DFT results

Q: What does HSE06 hybrid DFT give for Sr₃As₂O₄F₄ (P2₁/c, no. 14)?
A: The calculated least direct gap is 5.29 eV, the density is 4.11 g/cm³ and the energy above competing phases is 16 meV/atom.

Task: estimate the HSE06 hybrid DFT result for Cd₈Be₃O₁₁ (Cc, no. 9).
Answer: calculated least direct gap 1.98 eV

Q: What does HSE06 hybrid DFT give for LaY₂AuO₆ (P1̄, no. 2)?
A: The calculated least direct gap is 3.39 eV.

Task: estimate the HSE06 hybrid DFT result for Cs₂SiP₂ (Ibam, no. 72).
Answer: calculated least direct gap 2.46 eV, calculated band gap with spin-orbit coupling 2.03 eV, density 3.51 g/cm³ and energy above competing phases -135 meV/atom